r²SCAN run on BaPd2Sb2 [P4/mmm], -2% biaxial strain in the (001) plane finished: DOS within ~0.2 eV of E_F = 0.498 states/eV per atom, strain-induced change in total energy = 7.268 meV atom⁻¹, average in-plane stress (tensile positive) = -2.240 GPa